DFT results

Q: What does r2SCAN+rVV10 give for Rb4Zr6BCl18 [No. 12]?
A: The electric field gradient Vzz at Rb is -2.93 ×10²¹ V/m², the EFG asymmetry (Rb) is 0.66, the Rb quadrupolar coupling magnitude is 9.45 MHz, the max. NQR freq. (Rb) is 5.06 MHz, the electric field gradient Vzz at B is -0.035 ×10²¹ V/m² and the EFG asymmetry (B) is 0.78.

Q: What does r2SCAN give for BaAg2Ge2 [No. 139]?
A: The electric field gradient Vzz at Ba is 3.83 ×10²¹ V/m², the EFG asymmetry (Ba) is 0.00, the Ba quadrupolar coupling magnitude is 21.8 MHz, the max. NQR freq. (Ba) is 10.9 MHz, the electric field gradient Vzz at Ge is 4.16 ×10²¹ V/m² and the EFG asymmetry (Ge) is 0.00.

Task: estimate the r2SCAN result for VNi15Si4 [P4/mmm].
Answer: electric field gradient Vzz at V 1.87 ×10²¹ V/m², EFG asymmetry (V) 0.00, V quadrupolar coupling magnitude 2.35 MHz and max. NQR freq. (V) 0.504 MHz

Q: What does r2SCAN give for Mg2PtZn [No. 63]?
A: The electric field gradient Vzz at Mg is -1.75 ×10²¹ V/m², the EFG asymmetry (Mg) is 0.98, the Mg quadrupolar coupling magnitude is 8.43 MHz, the max. NQR freq. (Mg) is 2.24 MHz, the electric field gradient Vzz at Zn is -10.6 ×10²¹ V/m² and the EFG asymmetry (Zn) is 0.56.

Task: estimate the r2SCAN result for Sc5CdZn4 [No. 123].
Answer: electric field gradient Vzz at Cd -2.42 ×10²¹ V/m² and EFG asymmetry (Cd) 0.00

Q: What does r2SCAN give for Ti3Nb2B6 [No. 65]?
A: The electric field gradient Vzz at Nb is -3.90 ×10²¹ V/m², the EFG asymmetry (Nb) is 0.79, the Nb quadrupolar coupling magnitude is 30.2 MHz and the max. NQR freq. (Nb) is 4.77 MHz.

Task: estimate the r2SCAN result for ZrTi2Pd4P4 [Pm].
Answer: electric field gradient Vzz at Zr 4.09 ×10²¹ V/m², EFG asymmetry (Zr) 0.78, Zr quadrupolar coupling magnitude 17.4 MHz and max. NQR freq. (Zr) 4.78 MHz

Q: What does r2SCAN+rVV10 give for LaGeSb [No. 63]?
A: The electric field gradient Vzz at La is -3.86 ×10²¹ V/m², the EFG asymmetry (La) is 0.51, the La quadrupolar coupling magnitude is 19.2 MHz, the max. NQR freq. (La) is 4.01 MHz, the electric field gradient Vzz at Ge is -9.98 ×10²¹ V/m² and the EFG asymmetry (Ge) is 0.18.

Q: What does r2SCAN give for La3YSn12 [No. 123]?
A: The electric field gradient Vzz at Y is -1.48 ×10²¹ V/m² and the EFG asymmetry (Y) is 0.00.

Q: What does r2SCAN give for BaRh2In2 [No. 70]?
A: The electric field gradient Vzz at Ba is -10.3 ×10²¹ V/m², the EFG asymmetry (Ba) is 0.75, the Ba quadrupolar coupling magnitude is 58.6 MHz, the max. NQR freq. (Ba) is 31.9 MHz, the electric field gradient Vzz at Rh is 6.86 ×10²¹ V/m² and the EFG asymmetry (Rh) is 0.25.

Q: What does r2SCAN give for AuSb2O6 [No. 14]?
A: The electric field gradient Vzz at Sb is 6.62 ×10²¹ V/m², the EFG asymmetry (Sb) is 0.45, the Sb quadrupolar coupling magnitude is 86.9 MHz and the max. NQR freq. (Sb) is 25.1 MHz.

Task: estimate the r2SCAN result for InIrO4 [P2/c].
Answer: electric field gradient Vzz at In -6.62 ×10²¹ V/m², EFG asymmetry (In) 0.60, In quadrupolar coupling magnitude 124 MHz and max. NQR freq. (In) 20.0 MHz